Calculated properties

We ran HSE06 hybrid DFT on the (110) surface plane of Li2VO2F (lithium vanadium oxyfluoride) [No. 12] (7.9 Å slab) and found that its VBM depth below vacuum is 3.8 eV.
When a tungsten dopant on a titanium site in Ti2MnCo [No. 225] (substitution level 1/16) is calculated with rSCAN, the DOS near EF (about ±0.4 eV) is 0.467 states/eV per atom, the spin polarization near the Fermi level is 46.98 % and the largest on-site spin moment is 0.992 Bohr magnetons.
When Lu2AlGaO6 [No. 146] is calculated with DFT (PBE), the average electron effective mass is 0.37 m_0.
We ran HSE06@PBE on rock-salt baria (001) (8.2 Å slab) and found that its calculated bandgap is 3.3 eV. In the lab, bulk BaO (rocksalt, Fm-3m) shows a band gap of 4.0 eV.
We ran DFT (PBEsol) on Au substituting for Ni (next to 3 Cd, 2 Ni and 6 Ti) in TiNiCd [P-62m] (16.7% Au) and found that its DOS near EF (about ±0.4 eV) is 0.880 states/eV per atom.
We ran DFT (PBE) on the (110) surface of Na2Te [Fm-3m] (15.5 Å film) and found that its VBM depth below vacuum is 4.7 eV.
We ran SevenNet-l3i5 (machine-learned potential) on a cadmium dopant on a gallium site (site 3 of 3) in GaAlAs2 [No. 156] (substitution level 1/9) and found that its energy of substitution is 0.7 eV.
When the (100) surface of Sr4As2O [I4/mmm] (4.9 Å film) is calculated with DFT (PBE), the mean nearest-neighbour (NN) spacing is 2.747 Å, the height difference between the highest and lowest nuclei in the film is 2.764 Å and the minimum interatomic distance is 2.442 Å.
We ran r2SCAN meta-GGA on In3NAsSb (11-20) [No. 156] (8.3 Å slab) and found that its CBM depth below vacuum is 4.5 eV.
We ran DFT (PBE) on Ta2VC3 (010) [No. 71] (8.7 Å slab) (remark: doubtful: it includes the strain energy of another functional's geometry) and found that its E_surf is 1.3 J/m2.
When Hf4CN [No. 65] is calculated with DFT (PBE), the DOS near EF (about ±0.4 eV) is 0.483 states/eV per atom.
We ran PET-OMAD-S (machine-learned potential) on In2AlAs3 [No. 119] and found that its atomic volume is 26 A^3/atom.
When CaPd2As2 (100) [No. 139] (8.6 Å slab) is calculated with r2SCAN+rVV10 (remark: doubtful), the DOS near EF (about ±0.2 eV) is 0.410 states/eV per atom.
We ran DFT (PBEsol) on ε-dititanium nitride (001) [No. 136] (4.5 Å slab) and found that its DOS near EF (about ±0.2 eV) is 1.093 states/eV per atom.
We ran PBEsol+D3(BJ) on the (110) surface plane of GaSb (gallium(III) antimonide) (6.5 Å slab) (remark: doubtful: it includes the strain energy of another functional's geometry) and found that its E_surf is 0.8 J/m2.
When Fe2PtCo (110) [No. 47] (8.5 Å slab) is calculated with PET-OMat-S (machine-learned potential), the E_surf is 1.8 J/m2.